triclinic Co₂Sn₃Y₃ [P1̄] / v2-sregTM / density of states N(E) averaged over approximately EF ± 0.4 eV 0.664 states/eV per atom
trigonal Au₂CuNi₃Sn₆ [P3̄1m] / DFT (PBEsol) / density of states N(E) averaged over approximately EF ± 0.4 eV 0.431 states/eV per atom
Mg3AgIn12 [P4/mmm], Ga substituting for In (site 2 of 5), 8.33% Ga / DFT (PBEsol) / density of states N(E) averaged over approximately EF ± 0.4 eV 0.386 states/eV per atom
Au5Ag4In3 [Cm], neutral Au-on-Ag antisite (next to 3 Ag, 6 Au and 3 In), 36-atom cell / BLYP (remark: doubtful) / density of states N(E) averaged over approximately EF ± 0.4 eV 0.265 states/eV per atom